Simulation summary

Crystal & Space group & Case & Method & Remark & Result \\
\hline
near-interface oxygen vacancy in a-Al2O3/a-In3GaZn2O8 & - & 2.1 Å into the amorphous Al2O3 from interface 2, total charge 0, reaction: the O vacancy + H2 → 2 H on its cations & r²SCAN & one path at one site in one model; may include a change elsewhere in the stack; only H's modes are counted; not checked against measurements & zero-point correction to the forward barrier (with hydrogen) -0.136 eV; zero-point correction to the forward barrier (with deuterium) -0.096 eV; zero-point correction to the reverse barrier (with hydrogen) -0.160 eV; zero-point correction to the reverse barrier (with deuterium) -0.113 eV; zero-point correction to the reaction energy (with hydrogen) 0.024 eV; zero-point correction to the reaction energy (with deuterium) 0.017 eV \\
the reaction HF* → F* + H* on Ir(211) precovered with 14.6 F per nm² & - & 1.09 nm² cell & optB88-vdW//rev-vdW-DF2 & the same calculation in rev-vdW-DF2 missed its lab check on clean surfaces' barriers; the layer has a lower arrangement that the search missed; the layer rearranges into a higher form than its reference, and a lower one may exist; only an estimate, as no saddle converged & energy of the transition state relative to the gas-phase reactant 1.34 eV; energy of the transition state less that on the clean surface, both relative to the gas 1.29 eV \\
reaction CHC(O)CHC(C)O* + O* → CC(O)CHC(C)O* + OH* on the Mo(111) surface & - & - & harmonic transition-state theory on r2SCAN+rVV10//rev-vdW-DF2 & the same calculation in rev-vdW-DF2 missed its lab check on barriers & log10 of the forward rate constant in s⁻¹ (200 °C, per site at unit coverages) 1.2; log10 of the forward rate constant in s⁻¹ (300 °C, per site at unit coverages) 3.3; log10 of the forward rate constant in s⁻¹ (400 °C, per site at unit coverages) 4.8; log10 of the backward rate constant in s⁻¹ (300 °C, per site at unit coverages) 9.0 \\
isolated system of one neutral tellurium atom and one neutral gold atom & - & for the lowest-energy unrestricted determinant found & scalar-relativistic r2SCAN & - & net number of unpaired spins (0.4 Å apart) 1; net number of unpaired spins (0.45 Å apart) 1; net number of unpaired spins (0.5 Å apart) 1; net number of unpaired spins (0.6 Å apart) 3; net number of unpaired spins (0.7 Å apart) 1; net number of unpaired spins (0.8 Å apart) 1 \\
CH2CHOH/Cu(111) adsorption system & - & - & rev-vdW-DF2 & - & shortest bond from adsorbate C to surface Cu 2.31 Å; C-H bond length within the adsorbate 1.09 Å; C-C bond length within the adsorbate 1.36 Å; C-O bond length within the adsorbate 1.35 Å; O-H bond length within the adsorbate 0.98 Å \\
TiN(111) with θ(O) = 1 at the next N sites and θ(H) = 1/3 on top of the O & - & reaction O-H* + Hf(NO3)4 → O-Hf(NO3)3* + HNO3, supercell area 0.93 nm², p_gas = 10 Pa & transition-state theory on optB88-vdW//r2SCAN+rVV10 & r2SCAN+rVV10 missed its lab check on sticking probabilities; a lower path may exist; includes a rearrangement of the surface & Arrhenius activation energy of the reaction from the adsorbed state (250 °C) 1.37 eV; log10 of the rate constant of the reaction from the adsorbed state in s⁻¹ (250 °C) 0.5 \\
Si–O bond cleavage in Si(OSiH3)(OH)2-OH (a cluster model of SiO2) by HF2⁻ in aqueous solution & - & 3 additional explicit water molecules, 1 M etchant, associative mechanism & PBE0-D3(BJ)/SMD//B3LYP-D4 & this method missed its lab check & Gibbs energy barrier at 25 °C (largest rise from the reactants or any minimum reached first) 49.2 kJ/mol; log10 of the Eyring rate per bond in s⁻¹ (25 °C, 1 mol/L of etchant) 4.2 \\
unsupported (111) nanosheet of 5 cation layers taken from the cubic P-43m polymorph of HfO2 & - & at -4.5% biaxial strain, bare, held to its symmetry & one-shot HSE06 on r2SCAN+rVV10 orbitals and geometries & not checked against measurements & energy of the equally strained crystal that it was cut from relative to the bulk monoclinic (P21/c) phase without strain 285.3 meV per cation \\
F-precovered Ru(0001) (11.8 × 10¹⁴ F cm⁻²): N2* → 2 N* & - & periodic surface cell of 1.02 square nanometres & RPBE//rev-vdW-DF2 & - & reverse activation barrier from the separately adsorbed products 3.85 eV; energy of the transition state relative to the gas-phase reactant 4.34 eV; energy of the transition state less that on the clean surface, both relative to the gas 2.81 eV \\
clean Si(001)-2×1 & - & reaction SiHCl3(g) → SiCl3* + H* (dissociative adsorption) at the two atoms of one dimer (bare Si and bare Si), 2.36 nm² cell & transition-state theory on HSE06-D3(BJ)//r2SCAN+rVV10 & r2SCAN+rVV10 missed its lab check on barriers & log10 of the rate constant of crossing the barrier in s⁻¹ (from the adsorbed state, 800 °C) 10.7; log10 of the rate constant of crossing the barrier in s⁻¹ (from the adsorbed state, 1000 °C) 10.9 \\
α-AlF3(11-20) & - & reaction Al(acac)* + F* + Hacac(g) → Al(acac)2* + HF(g) at a top Al atom (originally bonded to 5 F), 1.39 nm² cell & r2SCAN+rVV10 & not checked against measurements; a state may be metastable & reaction energy of the ligand's uptake -0.37 eV \\
a C vacancy near the interface of SiO2 on 4H-SiC(11-20) & - & 3.8 Å into the 4H-SiC from interface 2, at a site bonded to 4 Si & r²SCAN & one site in one model; a metastable level in HSE06; a nearby site is lower; a lower state of another sort isn't counted; includes a wider rearrangement of the stack; the same calculation in HSE06 missed its lab check & transition level above valence band of 4H-SiC (+1/0) 0.71 eV \\
InGaZnO4 & P2/m & (Ga_{Zn} + O_{i}) complex, ordered cations, ground-state configuration in each charge state & DD-r2SCAN & not checked against measurements & relaxation volume (charge -1, Fermi level at the valence band top) 8.7 Å³; relaxation volume (charge -1, Fermi level at the conduction band bottom) 5.0 Å³; slope of the formation energy with tensile biaxial strain in the (001) plane (charge -1, Fermi level at the valence band top) -302 meV/%; slope of the formation energy with tensile strain under uniaxial stress along [100] (charge -1, Fermi level at the valence band top) -82 meV/% \\
dangling bond on oxygen bridging two aluminum atoms, with hydrogen introduced, near the interface of an amorphous Al2O3 film on a single layer of MoS2 & - & depth in a-Al2O3 = 1.7 Å, relative to interface 1 & HISS & one site in one model; a lower structure may be missing; not checked against measurements & passivation reaction energy (negative if exothermic) exchanging atoms with H2 molecules (Fermi level at mid-gap of monolayer MoS2) -2.51 eV \\
hydroxylated β-Ga2O3(010), with 5.8 terminal OH and 5.8 bridging OH per nm² & - & reaction O-H* + (O)2GaMe* → (O)3Ga* + CH4 (later ligand exchange; following O-H* + GaMe3 → O-GaMe2* + CH4 and then O-H* + O-GaMe2* → (O)2GaMe* + CH4; the grafted Ga is bonded to two O and two OH of the surface), 1.37 nm² cell & transition-state theory on HSE06-D3(BJ)//r2SCAN+rVV10 & r2SCAN+rVV10 missed its lab check on barriers & log10 of the rate constant of crossing the barrier in s⁻¹ (100 °C) -7.4; log10 of the rate constant of crossing the barrier in s⁻¹ (200 °C) -3.2; log10 of the rate constant of crossing the barrier in s⁻¹ (300 °C) -0.4; log10 of the rate constant of crossing the barrier in s⁻¹ (400 °C) 1.5 \\
3C-SiC & F-43m & (V_{Si} + H_{i}) complex, 3C polytype, charge -1, spin 1, about C3v symmetry, nucleus: C with 3 Si at 1.83 Å, with the most spin, mean of 3 alike & r2SCAN on HSE06 geometries & in a test radical the isotropic part was over 25% off the all-electron value & isotropic ¹³C hyperfine coupling a 76.7 MHz; axial ¹³C hyperfine coupling b (A∥ = a + 2b) 23.8 MHz \\